Measurements on SiC (F-43m) find a smallest direct gap of 6.0 eV (cubic, 300 K). When 3C-SiC (F-43m) is calculated with PBE0+D3(BJ)-ATM, the calculated Eg (direct) is 6.461 eV. We ran DFT-LDA on HfTi3AlN3 (P-3m1) (uniaxial strain ε = -0.5% along [0001]) and found that its avg. transverse strain εT is 0.105 %. When arsenic(II) sulfide (Fm-3m) is calculated with DFT (PBE) (remark: doubtful), the mean density of states in a window of roughly ±0.2 eV centred on EF is 0.684 states/eV per atom and the mean Fermi velocity ⟨vF⟩ is 11.16 10⁵ m/s. We ran MACE-MPA-0 (machine-learned potential) on BGaAlP3 (Imm2) and found that its K0 is 87 GPa.